DFT results

With optB88-vdW on rev-vdW-DF2 geometries, we obtain for an ordered monolayer of the carboxylic acid C7H6O2 (R-COOH → RCOO* + ½ H2, R = phenyl) on clean aluminum (111) surface (remark: not checked against measurements; a thicker slab binds a little more weakly; a small difference, which magnifies errors) a reaction energy ΔE$_{r}$ per molecule inserted into the monolayer (from 3.63 to 4.15 molecules/nm², negative if downhill) of -3.0 eV and a reaction energy ΔE$_{r}$ per molecule inserted into the monolayer (from 4.15 to 4.84 molecules/nm², negative if downhill) of -2.5 eV.
Calculations on Hf$_{0.5}$Zr$_{0.5}$O$_{2}$:Al,F (antipolar Pbca, Al = 6.25% of cations, F = 3.12% of anions) (fully relaxed, single Hf$_{15}$Zr$_{15}$Al$_{2}$O$_{62}$F$_{2}$ SQS) with r2SCAN (remark: not checked against measurements) yield an energy relative to the polar o-phase (Pca2_1) of 6.1 meV per formula unit.